DFT results

tetragonal AgHoSe2 (I4_1/amd, no. 141)
functional: RPBE+D3+U
remark: doubtful
D(E) averaged from about 0.2 eV below to about 0.2 eV above EF: 1.279 states/eV per atom
spin polarisation of the electronic states near the Fermi level: -81.89 %

orthorhombic AgW3 (Cmmm, no. 65), under 4.5 GPa
functional: DFT-PBEsol
D(E) averaged from about 0.2 eV below to about 0.2 eV above EF: 0.591 states/eV per atom
average vF: 5.574 10⁵ m/s

hexagonal Mo3WN4 (P-6m2, no. 187), (0001) biaxial strain, ε = -3%
functional: DFT-PBE
D(E) averaged from about 0.2 eV below to about 0.2 eV above EF: 0.343 states/eV per atom
strain energy: 43.81 meV/atom
average in-plane normal stress (+ tensile, − compressive): -24.46 GPa

orthorhombic Pt2MoW (Pmm2, no. 25)
functional: PBEsol+SOC
D(E) averaged from about 0.2 eV below to about 0.2 eV above EF: 0.709 states/eV per atom
average vF: 3.522 10⁵ m/s

orthorhombic ZrTa2HfSi4 (Pmm2, no. 25)
functional: DFT-PBEsol
D(E) averaged from about 0.2 eV below to about 0.2 eV above EF: 0.460 states/eV per atom

rhombohedral Hg2SSe (R-3m, no. 166)
functional: DFT-PBE
D(E) averaged from about 0.2 eV below to about 0.2 eV above EF: 0.475 states/eV per atom
average vF: 4.806 10⁵ m/s

monoclinic SnIn5 (C2/m, no. 12), +1.5% (010) biaxial strain, out-of-plane dimension fixed
functional: DFT-PBEsol
D(E) averaged from about 0.2 eV below to about 0.2 eV above EF: 0.481 states/eV per atom
strain energy: 3.374 meV/atom
average in-plane normal stress (+ tensile, − compressive): 1.331 GPa

InCo3BiS2 (R-3m), +1.5% biaxial strain in the (0001) plane
functional: DFT-PBEsol
D(E) averaged from about 0.2 eV below to about 0.2 eV above EF: 0.492 states/eV per atom
spin polarisation of the electronic states near the Fermi level: 28.90 %
largest local magnetic moment (spin contribution): 0.300 μB
strain energy: 4.448 meV/atom
average in-plane normal stress (+ tensile, − compressive): 3.093 GPa

orthorhombic Cr3Mo (Cmmm, no. 65)
functional: DFT-PBEsol
D(E) averaged from about 0.2 eV below to about 0.2 eV above EF: 0.757 states/eV per atom
average vF: 4.799 10⁵ m/s

tetragonal B3SbP4 (P-4m2, no. 115)
functional: DFT (r2SCAN)
D(E) averaged from about 0.2 eV below to about 0.2 eV above EF: 0.177 states/eV per atom

hexagonal Na2NF (P-6m2, no. 187), under 5 GPa
functional: DFT (r2SCAN)
D(E) averaged from about 0.2 eV below to about 0.2 eV above EF: 0.255 states/eV per atom

hexagonal BaAs2 (P6/mmm, no. 191), cell parameters taken from BaSi2
functional: DFT-PBE
D(E) averaged from about 0.2 eV below to about 0.2 eV above EF: 0.323 states/eV per atom

rhombohedral IrRuSi4 (R-3m, no. 166), (0001) biaxial strain, ε = +1%
functional: SCAN
D(E) averaged from about 0.2 eV below to about 0.2 eV above EF: 0.512 states/eV per atom

ZrTi3Si2Ge2 (Pmm2), at 16 GPa
functional: DFT (LDA)
D(E) averaged from about 0.2 eV below to about 0.2 eV above EF: 0.533 states/eV per atom

B11 CuTi
functional: DFT-PBEsol
D(E) averaged from about 0.2 eV below to about 0.2 eV above EF: 0.602 states/eV per atom
average vF: 3.940 10⁵ m/s

trigonal ReZrS3Te (P3m1, no. 156)
functional: DFT-PBE
D(E) averaged from about 0.2 eV below to about 0.2 eV above EF: 0.879 states/eV per atom